Calculated properties

* Ho2O3 [P-3m1], (0001) surface, 11.5 Å film: PBEsol (remark: not the ground state) largest atomic spin magnetic moment 3.844 μ_B